DFT results

According to r2SCAN molecular dynamics, the recoil ejection of AlF from the surface of F-modified α-Al2O3(0001) (O → 2 F, 5.1 nm⁻², from the bare surface) (kick along the outward normal to the group AlF as a whole with ligands that it shared with its neighbours, which has 2 Al-O, 2 Al-F and 1 F-Al bonds to the surface and whose Al lies 1.70 Å below the highest atom, 1.37 nm² cell at 0 K, one trajectory after a recoil of 16.07 eV) has a net potential-energy increase ΔEp after 6.69 fs of 2.67 eV, a net potential-energy increase ΔEp after 14.1 fs of 5.73 eV, a net potential-energy increase ΔEp after 24.62 fs of 8.76 eV, a net potential-energy increase ΔEp after 35.84 fs of 10.23 eV, a net potential-energy increase ΔEp after 49.77 fs of 10.13 eV and a net potential-energy increase ΔEp after 63.32 fs of 10.55 eV.
At the HSE06 level, a vacancy of Ga next to interstitial H in zinc-blende GaP [F-43m] (charge -1, spin 1/2, about Cs symmetry, nucleus: P with 3 Ga at 2.35 to 2.36 Å, with the most spin) shows a N↑ − N↓ in the atom's Voronoi cell of 0.599 electrons, a l = 0 projected spin population in the atom's PAW sphere of 0.025 electrons, a Np↑ − Np↓ in the atom's PAW sphere of 0.322 electrons and a Nd↑ − Nd↓ in the atom's PAW sphere of -0.001 electrons.
At the r2SCAN on r2SCAN+rVV10 geometries level, a Si atom (in ClH2Si; bonded to 2 H and Cl, and to O of the surface) of reacted SiH2Cl2 (split into ClH2Si (on O) and Cl (on Ta)) on amorphous Ta2O5 with 4.7 OH per nm² (coverage 0.79 per nm²) (remark: one small patch, and a learned potential made the glass; the surface is metastable, as it has a lower form; other products may be lower) shows a net Bader charge of the silicon atom in the ground state of 2.85 e, a Bader charge on core-ionised Si, counting the hole's positive charge of 2.37 e and a Bader electron gain ΔN of the adsorbate in response to core ionization (overestimates the transferred charge) of 0.29.
According to DD-PBE0 on HSE06 geometries, a Be atom occupying a Hf lattice site in monoclinic HfO2 (charge -1, spin 1/2, about C1 symmetry, nucleus: Hf with 7 O at 2.02 to 2.25 Å, 4.23 Å from the atom with the most spin) (remark: this charge is never the stable one) has a N↑ − N↓ in the atom's Voronoi cell of 0.009 electrons.